{"formula": "YbMg₂Sb₂", "sg": "P-3m1, No. 164", "xc": "PET-OMat-S (machine-learned potential)", "remark": "doubtful: it relaxed to a cell whose proportions differ from the given one's by over 8%", "lowest optical phonon at the zone centre (negative if imaginary) [cm⁻¹]": 84.80}